DFT results

Q: What does hybrid DFT (HSE06) give for the Cd_V defect (7-fold site) in V5Se4 (space group I4/m) (1 out of 15) (remark: doubtful: it includes the strain energy of another functional's geometry)?
A: The substitution energy is 2.70 eV.